Compound & System & Theory & Remark & Mean ICOHP of the intact O–Y back bonds before modification, for surface O bonded to 1 H of the added atoms [eV] & Final-state average ICOHP of the unbroken back bonds to Y of surface O atoms having 1 added H neighbors [eV] \\
\hline
fluorinated bixbyite Y$_2$O$_3$(111) (3.1 bridging F/nm²) after adsorption of 0.5 HF/nm² & 1.94 nm² surface cell & r2SCAN+rVV10 & from a provisional projection & -4.39 & -2.54 \\